Simulation summary

monoclinic HfO2 (P21/c), boron in an interstitial position (B_i), μ_tot(q = 0) = 1 μB, μ_tot(q = -1) = 0 μB | r2SCAN meta-GGA (remark: one charge is never the lowest (negative U); one vibration describes it poorly; the host also self-traps holes; such values missed their lab check) | FWHM at 0 K of the luminescence from hole capture by a centre of charge -1 0.41 eV
hexagonal GaN, cobalt dopant on a gallium site (Co_Ga), μ_tot(q = 0) = 4 μB, μ_tot(q = -1) = 3 μB | HSE06 hybrid DFT (remark: such values missed their lab check) | emission FWHM at 0 K for electron capture in charge state 0 0.44 eV | FWHM at 0 K of the luminescence from hole capture by a centre of charge -1 0.44 eV